Calculated properties

[GGA-PBEsol] wurtzite AlN with La on 16.7% of the cation sites, with the dopants confined to every second basal plane, stress-free, Al40La8N48 cell, single domain (remark: the same calculation in r2SCAN+rVV10 missed its lab check): piezoelectric modulus d33 = 6.3 pm/V, piezoelectric modulus d31 = -3.0 pm/V, piezoelectric modulus d15 = -9.7 pm/V, d33,f of a substrate-clamped film along the c axis = 4.24 pm/V
[r2SCAN meta-GGA] wurtzite GaN with Mg on 16.7% of the cation sites and Ge on 16.7% of the cation sites, stress-free, one quasi-random Ga32Mg8Ge8N48 cell, single domain (remark: the same calculation in r2SCAN+rVV10 missed its lab check): piezoelectric modulus d33 = 3.2 pm/V, piezoelectric modulus d31 = -1.6 pm/V, piezoelectric modulus d15 = -3.1 pm/V, d33,f of a substrate-clamped film along the c axis = 2.35 pm/V
[r2SCAN meta-GGA] vacancy-compensated 12.5 cation% Y-doped ZrO2 in the polar Pca21 structure (3.12% of O sites vacant, layer-by-layer dopant filling of adjoining cation planes stacked along a), stress-free, Zr28Y4O62 cell, single domain, axis 1 the long one and 3 along the polarization as counted from fluorite (remark: not checked against measurements; the polar phase is strongly distorted): piezoelectric modulus d33 = -1.3 pm/V, piezoelectric modulus d31 = 1.3 pm/V, piezoelectric modulus d32 = -2.4 pm/V, piezoelectric modulus d15 = 3.5 pm/V, piezoelectric modulus d24 = 23.8 pm/V, d33,f of a substrate-clamped film along the c axis = -1.81 pm/V
[r²SCAN+rVV10] wurtzite Al0.75Sc0.25N with Mg on 18.8% of the cation sites and compensating vacancies on 6.25% of the N sites, stress-free, one quasi-random Al27Sc12Mg9N45 cell, single domain (remark: this method missed its lab check; uncertain, as one strain is very soft): piezoelectric modulus d33 = 368.5 pm/V, piezoelectric modulus d31 = -108.9 pm/V, piezoelectric modulus d15 = -1.7 pm/V